## ScAl<sub>3</sub> [Pm-3m], L1_2 structure, under hydrostatic tension
r2SCAN results
remark: past the first instability in r2SCAN
length of the most stretched Al–Al bond at 12% mean linear strain: 3.233 Å
length of the most stretched Al–Al bond at 14% mean linear strain: 3.291 Å
length of the most stretched Al–Al bond at 16% mean linear strain: 3.349 Å
length of the most stretched Al–Al bond at 18% mean linear strain: 3.407 Å
length of the most stretched Al–Al bond at 20% mean linear strain: 3.464 Å

## Al<sub>2</sub>Pt [Fm-3m], C1 (fluorite) structure, pulled along [100] with a hydrostatic tensile preload held at 2 GPa, other stresses relaxed, stress and strain net of the preload
r2SCAN results
remark: past the first instability in r2SCAN
interatomic distance for the most elongated Al–Al neighbor pair under 40% tensile strain: 4.149 Å
interatomic distance for the most elongated Al–Al neighbor pair under 42.5% tensile strain: 4.223 Å
interatomic distance for the most elongated Al–Al neighbor pair under 45% tensile strain: 4.297 Å
interatomic distance for the most elongated Al–Al neighbor pair under 47.5% tensile strain: 4.372 Å
interatomic distance for the most elongated Al–Al neighbor pair under 50% tensile strain: 4.446 Å
interatomic distance for the most elongated Al–Al neighbor pair under 52.5% tensile strain: 4.520 Å